Calculated properties

- monoclinic HfO2, Hf-site Ni (Ni_Hf), total magnetic moment 1 μB for q = +1 and 2 μB for q = 0: DFT-r2SCAN (remark: the same atoms are lower as another defect; the spin is unsure; a lower electronic state was found; such values missed their lab check) relaxation energy (charge +1, from the geometry of charge 0) 0.76 eV, Huang Rhys factor (charge +1, from the geometry of charge 0) 16, effective phonon energy (charge +1, along the +1/0 configuration coordinate) 37 meV, relaxation energy (charge 0, from the geometry of charge +1) 0.92 eV, Huang Rhys factor (charge 0, from the geometry of charge +1) 21, effective phonon energy (charge 0, along the +1/0 configuration coordinate) 36 meV
- β-Si3N4 [P6_3/m], N-site Sb (Sb_N), N sublattice position coordinated by 3 Si atoms, mean separation 1.74 Å, total spin magnetization 0 μB (charge state -2), 1 μB (charge state -3): HISS (remark: it has rearranged away from the named sites; one charge is never the lowest (negative U); such values missed their lab check) relaxation energy (charge -2, from the geometry of charge -3) 1.32 eV, Huang Rhys factor (charge -2, from the geometry of charge -3) 47, effective phonon energy (charge -2, along the -2/-3 configuration coordinate) 25 meV, relaxation energy (charge -3, from the geometry of charge -2) 0.93 eV, Huang Rhys factor (charge -3, from the geometry of charge -2) 31, effective phonon energy (charge -3, along the -2/-3 configuration coordinate) 25 meV